LaTiGe3 in No. 194 / MACE-MPA-0 (machine-learned potential) / formation energy -0.73 eV/atom
PbCdSSe in P4/mmm / AM05 / formation energy -0.43 eV/atom
ordered In0.75Ga0.25Te0.5Se0.5 in No. 22 / rev-vdW-DF2 (remark: doubtful: it includes the strain energy of another functional's geometry) / formation energy -0.31 eV/atom
TiReSe4 in No. 11 / PBE+D3(BJ) / formation energy -0.68 eV/atom
Cd3GaN in No. 221 / DFT-PBEsol / formation energy 0.49 eV/atom
Ga2CS in No. 160 / DFT (LDA) / formation energy -0.06 eV/atom
In2GeSiO7 in Cm / DFT-PBEsol / formation energy -1.99 eV/atom
ordered Mg0.375Cd0.125Zn0.5O in No. 6 / PBEsol+D3(BJ) (remark: doubtful: it includes the strain energy of another functional's geometry) / formation energy -1.83 eV/atom
CaSi6N8 in No. 44 / DFT-PBE (remark: doubtful: it includes the strain energy of another functional's geometry) / formation energy -1.00 eV/atom
La4N2S3 in No. 58 / DFT-PBE / formation energy -1.95 eV/atom
GaNbCS in R3m / DFT-PBEsol / formation energy -0.33 eV/atom
CdZnO2 in P3m1 / DFT-r2SCAN (remark: doubtful: it includes the strain energy of another functional's geometry) / formation energy -1.35 eV/atom
Eu2Os3B5 in No. 5 / PBE+U / formation energy -0.34 eV/atom
Fe7Co4Pt3 in No. 123 / DFT-r2SCAN (remark: doubtful: it includes the strain energy of another functional's geometry) / formation energy -0.26 eV/atom
HfSnO4 in No. 14 / DFT-PBE / formation energy -2.49 eV/atom
TiSiC2 in No. 115 / DFT-PBE (remark: doubtful: it includes the strain energy of another functional's geometry) / formation energy -0.07 eV/atom
Ga6P5As in Pmm2 / DFT-PBE / formation energy -0.40 eV/atom
Sr3LaVO6 in No. 15 / PBE+U / formation energy -3.13 eV/atom
YScAl2O6 in I-42m / DFT-PBE (remark: doubtful: it includes the strain energy of another functional's geometry) / formation energy -3.15 eV/atom
RbSrVO3 in No. 64 / PBE+U / formation energy -2.45 eV/atom
TiTaRuCu in No. 216 / MACE-MPA-0 (machine-learned potential) / formation energy -0.20 eV/atom
MgGeN2 in No. 156 / DFT (LDA) / formation energy -0.66 eV/atom
SrZnNF in No. 129 / TPSS / formation energy -1.55 eV/atom
ordered ZnS0.4Se0.4Te0.2 in No. 160 / PBE+D3 (remark: doubtful: it includes the strain energy of another functional's geometry) / formation energy -0.67 eV/atom
SnSi2 in No. 119 / DFT-PBE / formation energy 0.15 eV/atom
ZrVSi2 in Pmmm / DFT-PBE / formation energy -0.34 eV/atom
Si3P4 in No. 227 / DFT-PBE (remark: doubtful: it includes the strain energy of another functional's geometry) / formation energy 0.00 eV/atom
Ba2LaRuO6 in No. 148 / AM05 (remark: doubtful: it includes the strain energy of another functional's geometry) / formation energy -2.48 eV/atom
WPtSi in No. 62 / PET-OMAD-S (machine-learned potential) / formation energy -0.33 eV/atom
ordered Zr0.5Hf0.5Si in No. 47 / DFT (LDA) / formation energy -0.59 eV/atom
wurtzite GaP in P63mc / MS2 / formation energy -0.40 eV/atom [measured: GaP (zincblende, F-43m): formation enthalpy -100.4 kJ/mol (298.15 K)]
NbW2MoS8 in No. 25 / LAK (remark: doubtful: it includes the strain energy of another functional's geometry) / formation energy -0.94 eV/atom